[DD-PBE0 on HSE06 geometries] monoclinic HfO2, Si(Hf)-N(i) associate, charge 0, spin 1/2, about C1 symmetry, nucleus: Hf with 7 O at 2.03 to 2.36 Å and 1 N at 2.77 Å, 2.77 Å from the atom with the most spin (remark: this charge is never the stable one; the isotropic part lacks core polarization): isotropic hyperfine coupling constant of ¹⁷⁷Hf = 23.0 MHz, ¹⁷⁷Hf dipolar HFC A_dip (A∥ = A_iso + 2A_dip) = 2.68 MHz